Simulation summary

crystal; symmetry; system; functional; remark; result
reaction RuSi(s) + SiH2I2(g) → 1/2 Ru2Si3(s) + 1/2 SiI4(g) + H2(g); -; -; r2SCAN+rVV10//rev-vdW-DF2; not checked against measurements; "ZPE-uncorrected reaction energy (electronic energies only) -0.31 eV; Δ_rG at 200 °C, p_i = 1 bar for every gas -0.47 eV; Δ_rG at 300 °C, p_i = 1 bar for every gas -0.50 eV; Δ_rG at 400 °C, p_i = 1 bar for every gas -0.53 eV"
zinc-blende BP; F-43m; interstitial Si, charge +2, no free-carrier scattering, 1e20 defects/cm³; r2SCAN + T-matrix and Boltzmann transport; this method missed its lab check on dopants that give free carriers; "average phonon-defect relaxation rate 1/τ at 1.5 THz, force-constant change only 0.072 ns⁻¹; average phonon-defect relaxation rate 1/τ at 2 THz, force-constant change only 0.23 ns⁻¹; average phonon-defect relaxation rate 1/τ at 3 THz, force-constant change only 1.3 ns⁻¹; average phonon-defect relaxation rate 1/τ at 4 THz, force-constant change only 4.7 ns⁻¹; average phonon-defect relaxation rate 1/τ at 6 THz, force-constant change only 42 ns⁻¹; average phonon-defect relaxation rate 1/τ at 8 THz, force-constant change only 110 ns⁻¹"
B substituting for Si at the Σ5 (310)[001] symmetric tilt grain boundary in fluorite NiSi2; -; substituting for Si 2.0 Å from the boundary plane, one solute atom per 0.92 nm²; r2SCAN meta-GGA; not checked against measurements; segregation energy relative to a substitutional site in bulk NiSi₂ (negative = favorable segregation) -0.23 eV
wet-etch step in which HBr in water breaks the Al-Sb bond of the AlSb cluster model Al(OH)₂(H₂O)-SbH₂; -; 3 extra explicit H2O, [preassociated etchant] = 1 M, via initial coordination of the entering group to the metal; r2SCAN-D4/SMD//B3LYP-D4; "this method missed its lab check; the change with temperature is unreliable; the metal has fewer neighbors than in many solids, so may react far more easily than its film; the metal may hold too few waters; ωB97M-V's barriers on metals are below measured ones"; log10 of the pseudo-first-order Eyring rate constant per bond in s⁻¹ at 80 °C and 1 mol/L preassociated etchant 6.4